PET-OMAD-S (machine-learned potential) gives Mg3PtAl3Ge2 (P-62m) a ΔE$_f$ of -0.5 eV atom⁻¹.

HSE06 predicts that CdMg$_2$O$_3$ (Cc, no. 9) has a ΔE$_f$ of -2.1 eV atom⁻¹.

MS-B86bl gives GeSbTe$_3$ (P2$_1$/m, no. 11) (remark: doubtful: it includes the strain energy of another functional's geometry) a ΔE$_f$ of -0.1 eV atom⁻¹.

HSE06+D3(BJ) gives IrLi$_2$I$_2$Br$_4$ (C2/m, no. 12) a ΔE$_f$ of -1.1 eV atom⁻¹.

r2SCAN predicts that SnSiO$_4$ (Pc, no. 7) has a ΔE$_f$ of -2.2 eV atom⁻¹.

r2SCAN+D3(BJ)-ATM gives InBaSb (Pnma, no. 62) a ΔE$_f$ of -0.9 eV atom⁻¹.

HSE06 gives Cd$_2$Si$_2$AsP$_3$ (C2, no. 5) (remark: doubtful: it includes the strain energy of another functional's geometry) a ΔE$_f$ of -0.3 eV atom⁻¹.

MACE-MPA-0 (machine-learned potential) predicts that TaNb4Ti2C7 (R-3m) has a ΔE$_f$ of -0.7 eV atom⁻¹.

SCAN predicts that SrYPb6 (Fm-3m) has a ΔE$_f$ of -0.5 eV atom⁻¹.

r2SCAN predicts that RuNb$_8$ (I4/mmm, no. 139) has a ΔE$_f$ of -0.1 eV atom⁻¹.

LDA gives Ni$_3$Sc$_2$Y (P4/mmm, no. 123) (remark: doubtful: it includes the strain energy of another functional's geometry) a ΔE$_f$ of -0.4 eV atom⁻¹.

r2SCAN predicts that Ni$_3$PtCo (R3m, no. 160) (remark: doubtful: it includes the strain energy of another functional's geometry) has a ΔE$_f$ of 0.0 eV atom⁻¹.

HSE06 predicts that Cu$_2$Ni$_3$Ru (P3m1, no. 156) (remark: doubtful: it includes the strain energy of another functional's geometry) has a ΔE$_f$ of 0.1 eV atom⁻¹.

WC gives ZrSc$_4$Mg (P4/mmm, no. 123) (remark: doubtful: it includes the strain energy of another functional's geometry) a ΔE$_f$ of 0.0 eV atom⁻¹.

r2SCAN+rVV10 gives VMn$_2$Ca$_2$O$_8$ (C2, no. 5) (remark: doubtful: it includes the strain energy of another functional's geometry) a ΔE$_f$ of -2.7 eV atom⁻¹.

PBEsol predicts that Fe$_2$Sr$_2$BaSi$_4$O$_{14}$ (C2, no. 5) has a ΔE$_f$ of -2.7 eV atom⁻¹.

rVV10 predicts that Ta2TiPt2Se10 (Cm) has a ΔE$_f$ of -0.6 eV atom⁻¹.

HSE06 predicts that Au3Zn5Cu3 (Cm) has a ΔE$_f$ of -0.2 eV atom⁻¹.

HSE06 gives TaPd6Cu5 (Cmmm) (remark: doubtful: it includes the strain energy of another functional's geometry) a ΔE$_f$ of -0.3 eV atom⁻¹.

r2SCAN+rVV10 gives PtNiSr$_6$ (P312, no. 149) a ΔE$_f$ of -0.2 eV atom⁻¹.

r2SCAN-L predicts that In$_2$Y$_6$C (Fm$\bar{3}$m, no. 225) (remark: doubtful: it includes the strain energy of another functional's geometry) has a ΔE$_f$ of -0.5 eV atom⁻¹.

PBEsol gives ZnAgAu$_2$ (R$\bar{3}$m, no. 166) a ΔE$_f$ of -0.1 eV atom⁻¹.

r2SCAN+D3(BJ) predicts that BiSb$_5$Se$_9$ (P31m, no. 157) has a ΔE$_f$ of -0.3 eV atom⁻¹.

MACE-MPA-0 (machine-learned potential) predicts that La$_2$MgSiO$_6$ (I4/m, no. 87) has a ΔE$_f$ of -3.3 eV atom⁻¹.